compound, space group, functional, mean first-shell distance ⟨R⟩ for the Cu site [Å]
Cu8In2Sb, C2/m, GGA-PBEsol, 2.627